When Ba4 Br1 I3 K8 S1 Se11 Y4 [#6] is calculated with DFT-r2SCAN, the shear modulus G is 19 GPa and the Young's modulus E is 46 GPa.
When Bi1 Gd1 O7 Ti2 [#4] is calculated with r²SCAN+U, the shear modulus G is 74 GPa and the Young's modulus E is 191 GPa.
We ran DFT-r2SCAN on Co1 Ge2 La1 O36 Sr17 Ti6 [#107] and found that its shear modulus G is 83 GPa and its Young's modulus E is 208 GPa.
When pyrochlore Y2Ti2O7 is calculated with DFT-r2SCAN, the shear modulus G is 111 GPa and the Young's modulus E is 281 GPa.
We ran DFT-r2SCAN on CaMgAg4 [F-43m] and found that its shear modulus G is 24 GPa and its Young's modulus E is 64 GPa.
When Be1 Ga2 O4 [#122] is calculated with DFT-PBEsol, the shear modulus G is 65 GPa and the Young's modulus E is 167 GPa.
We ran DFT-r2SCAN on Ti3MnCo4Sn3Sb [P-43m] and found that its shear modulus G is 55 GPa and its Young's modulus E is 144 GPa.
When PtSbSe [P213] is calculated with DFT (LDA), the shear modulus G is 45 GPa and the Young's modulus E is 120 GPa.
When Cu1 O2 Zn1 [#115] is calculated with r²SCAN+U, the shear modulus G is 47 GPa and the Young's modulus E is 127 GPa.
When CoBeP [Pnma] is calculated with DFT-r2SCAN, the shear modulus G is 78 GPa and the Young's modulus E is 202 GPa.
We ran DFT-r2SCAN on Cd1 Ge1 Se2 Sn2 Te3 Zn1 [#156] and found that its shear modulus G is 19 GPa and its Young's modulus E is 49 GPa.
When Er1 Mg2 S3 [#164] is calculated with DFT-r2SCAN, the shear modulus G is 55 GPa and the Young's modulus E is 136 GPa.
We ran DFT-r2SCAN on Au3 Bi4 Sm3 [#220] and found that its shear modulus G is 38 GPa and its Young's modulus E is 97 GPa.
When Ba1 Se7 Tl4 [#31] is calculated with r²SCAN+rVV10, the shear modulus G is 6 GPa and the Young's modulus E is 16 GPa.
When C1 N1 Zr2 [#166] is calculated with DFT-r2SCAN, the shear modulus G is 180 GPa and the Young's modulus E is 436 GPa.
We ran DFT-r2SCAN on In1 Ti1 Zn2 [#123] and found that its shear modulus G is 65 GPa and its Young's modulus E is 161 GPa.
When O7 Rh2 Zr2 [#227] is calculated with DFT-r2SCAN, the shear modulus G is 120 GPa and the Young's modulus E is 312 GPa.
We ran DFT-r2SCAN on Ga2 Ge1 Ni3 [#191] and found that its shear modulus G is 69 GPa and its Young's modulus E is 180 GPa.
When CsHgSbTe3 [Cc] is calculated with DFT-r2SCAN, the shear modulus G is 9 GPa and the Young's modulus E is 22 GPa.
We ran DFT-r2SCAN on CaMgAg5 [I-4m2] and found that its shear modulus G is 24 GPa and its Young's modulus E is 64 GPa.
When Co3 Cu4 O8 Rh1 [#166] is calculated with r²SCAN+U, the shear modulus G is 66 GPa and the Young's modulus E is 178 GPa.
When HfTaIr6B8 [P-6] is calculated with DFT-r2SCAN, the shear modulus G is 114 GPa and the Young's modulus E is 301 GPa.
When B4 Mg1 Ti1 [#191] is calculated with DFT-r2SCAN, the shear modulus G is 169 GPa and the Young's modulus E is 394 GPa.
We ran r²SCAN+rVV10 on Sb1 Sc2 [#129] and found that its shear modulus G is 48 GPa and its Young's modulus E is 120 GPa.